According to ωB97M-V//ωB97X-D3(BJ), the gas-phase reaction Si(CH3)3(N(CH3)2) + Si(OH)2(OSiH3)2 → Si(CH3)3(OSi(OH)(OSiH3)2) + HN(CH3)2 (second reactant: a molecular model of a geminal silanol; surface modeled: silica) (remark: not checked against measurements) has a ΔH‡(298 K) relative to separated reactants on the singlet surface of 18.5 kJ mol⁻¹.
At the RPBE level, a Ga dangling bond (backed by three N) near the interface of Al2O3 on Al0.25Ga0.75N(0001) (0.9 Å into the Al0.25Ga0.75N from interface 1, the Ga face, (0001), of Al0.25Ga0.75N against Al2O3, total charge 0, reaction: Ga• + HF → Ga-F + H) (remark: one path at one site in one model; the released atom ends up bonded, not free; the reactants have a lower arrangement; not checked against measurements) shows an energy of the initial state with respect to the neutral dangling bond plus free HF of 0.93 eV.
According to HSE06-D3(BJ)//r2SCAN+rVV10, the reaction O-H* + Ru(tmm)(CO)3 → O-Ru(CO)3(tmm·H)* (Ru(tmm)(CO)3 = tricarbonyl(trimethylenemethane)ruthenium) at a full inhibitor layer of 2,2,6,6-tetramethyl-3,5-heptanedione (enol) (bound by Hthd + OH* → C11H19O2* + H2O; 1.4 per nm²) on OH-terminated amorphous SiO2 (4.1 OH nm⁻²) (supercell area of 1.45 nm²) (remark: not checked against measurements; one patch of a glass that a learned potential made; the reference layer relaxed to a lower form; the slab has a lower form) has an E(adsorbed products) − E(separated reactants) of 0.64 eV.
According to r2SCAN, S at the P position in zinc blende gallium phosphide in F-43m has a number of unpaired electrons in the +1 charge state of 0.0, a number of unpaired electrons in the 0 charge state of 1 and an on-site magnetic moment of S in the 0 charge state, integrated over the PAW sphere of 0.05 μ_B.
According to CCSD(T)//ωB97X-D3(BJ), the appearance of Cl⁺ from gaseous ZrCl3 under electron impact (co-products: ZrCl2 + 2 e⁻) (remark: not checked against measurements) has a minimum energy thermochemically required for the reaction at 0 K of 18.18 eV.
At the r2SCAN+rVV10 level, one Ne atom in a-ZrO2 (most favorable site in one cell, center to nearest glass atom 2.28 Å before insertion, shortest contact after insertion 2.48 Å for Ne–O, no thermal motion) (remark: a learned potential made the glass) shows a harmonic wavenumber ν̃ of the highest-frequency guest mode in a rigid glass matrix of 210 cm^-1, a rigid-host harmonic frequency ω of guest mode 2 (in descending order of frequency) of 160 cm^-1 and a 3rd largest harmonic wavenumber of the guest species with the host immobilized of 150 cm^-1.
According to RPBE on r2SCAN geometries, La diffusing by the vacancy mechanism in scandium trialuminide in Pm-3m (Al-site substitutional–vacancy pair, vacancy also on the Al site) (remark: not checked against measurements) has an Eb(solute–vacancy), with Eb > 0 for attraction of 1.32 eV.
At the HSE06-D3//r2SCAN+rVV10 level, AlMe3 adsorbed on Si0.5Ge0.5(100), with OH on each dimer's Si and H on its Ge, on alternate sides of the row (molecular adsorption, coverage 0.82 nm⁻²) (remark: not checked against measurements; one random arrangement of the alloy; at best metastable, as a reacted form is lower in r2SCAN+rVV10) shows an energy of adsorption from one-half of an isolated hexamethyldialuminum molecule of -0.92 eV.
At the transition-state theory with Eckart tunneling on r2SCAN-D4//ωB97X-D3(BJ) level, TiF4 + CH3 → TiF3 + CH3F (abstraction, gas phase) (remark: not checked against measurements) shows a log₁₀[k∞(100 °C)/(cm³ molec⁻¹ s⁻¹)] of -27.2, a log₁₀[k∞(200 °C)/(cm³ molec⁻¹ s⁻¹)] of -23.4, a log₁₀[k∞(300 °C)/(cm³ molec⁻¹ s⁻¹)] of -21.2 and a log₁₀[k∞(400 °C)/(cm³ molec⁻¹ s⁻¹)] of -19.7.
According to r2SCAN-D4/SMD//B3LYP-D4 with no outer waters and a literature proton hydration energy, the loss of H⁺ and H2O from [CuO(H2O)4]⁺ to give [Cu(OH)3(H2O)] in water (remark: the same calculation in ωB97M-V/SMD missed its lab check; the method's mean absolute error on like measurements is 4.0 log units) has an acidity constant pK_a at 25 °C of -8.1.
According to RPBE//rev-vdW-DF2, the reaction Ru(acac)2(CO)2* → Ru(acac)2(CO)* + CO* on Ru(0001) precovered with 5.0 H per nm² (1.59 nm² cell, acac: acetylacetonate) (remark: the search may have missed a lower arrangement of the layer; the reactant is unbound in this method, so this means little) has an energy barrier for the surface reaction from the adsorbed initial state of 0.11 eV.
At the r2SCAN level, an interstitial O2 molecule in amorphous In-Ga-Zn oxide (In:Ga:Zn = 5:1:6) (charge -1, as a superoxide ion, with O bonded to Ga at 2.10 Å, In at 2.46 Å, and O bonded to Zn at 2.10 Å, Zn at 2.30 Å) (remark: a learned potential made the glass) shows an O–O bond distance of 1.325 angstrom, a highest harmonic LVM wavenumber of the defect in a rigid host of 1153 cm^-1 and a Bader charge averaged over those O atoms of -0.41 e.
At the r2SCAN level, O segregated to the Σ11 (113)[1-10] symmetric tilt GB in face-centred cubic Ir (Ir-site substitution, solute areal density 1.17 nm⁻²) shows a min. O-Ir interatomic distance, d_min of 1.92 angstrom, a Bader partial charge on the O solute of -0.82 e and a Δδn (normal expansion, relative to clean GB) of -0.02 angstrom.
At the r2SCAN+rVV10 level, the etch step *AlCl + *Cl → AlCl2(g) (the Al is an adatom, and takes Cl from the terrace) on RuAl(110) at a terrace Cl density of 6.0 per nm² (cell area 1.00 nm²) (remark: not checked against measurements; r2SCAN+rVV10's magnetism here may be an artefact) shows an energy of reaction to the adsorbed products, desorption energy not included of 0.19 eV.
According to DLPNO-CCSD(T)/CBS//B3LYP-D4 plus ωB97M-V/SMD solvation, the HBr + GaCl2(PH2)(H2O) reaction yielding PH3 + GaBrCl2(H2O) in water (non-ionized species at 1 mol·L⁻¹ in pure water, solvent not modeled explicitly) (remark: checked against only a few measurements) has a change in Gibbs energy on reaction at 25 °C of -72.8 kJ mol⁻¹.
According to ωB97M-V//PBE0-D3(BJ), the gas-phase reaction BH2(SiH3) → BH(SiH3) + H (remark: not checked against measurements) has a bond strength as the dissociation enthalpy at T = 298 K of 425.7 kJ mol⁻¹, a G(products) − G(reactants) at 298 K and 1 bar of 392 kJ mol⁻¹, a G(products) − G(reactants) at 500 K and 1 bar of 368 kJ mol⁻¹ and a G(products) − G(reactants) at 700 K and 1 bar of 342 kJ mol⁻¹.